DFT results

Task: estimate the r2SCAN result for an O atom (bonded to 1 In and 3 Zn; 3.75 Å from the defect) at interstitial H (charge +1; as a hydroxyl; nearest metals Zn at 2.3 Å, In at 2.7 Å, Zn at 2.7 Å, Zn at 2.8 Å and In at 2.8 Å) in amorphous In-Zn oxide (In:Zn = 1:3) (remark: such values missed their lab check; a learned potential made the glass).
Answer: ¹⁷O quadrupolar coupling constant C_Q 2.03 MHz and electric-field-gradient (EFG) asymmetry η 0.61

Q: What does scalar-relativistic CCSD(T) give for the germanium–tungsten neutral-atom pair in isolation (lowest state found, referenced to the free atoms) (remark: not checked against measurements)?
A: The interatomic potential energy U(r) at r = 0.9 Å is 284.5 eV.